DFT results

Crystal, Space group, System, Theory, Magnetization M [Bohr magnetons per atom]
Co3Ni3Cu2, Pmn21, +1.5% shear strain between [010] and [100], DFT (PBEsol), 0.8
Y2Co5P2, P4/mmm, -, DFT (r2SCAN), 0.2
Cr2MoMnO8, Cm, -, DFT (PBEsol), 0.6
BaYMn4P4, P4/mmm, -, DFT (r2SCAN), 0.8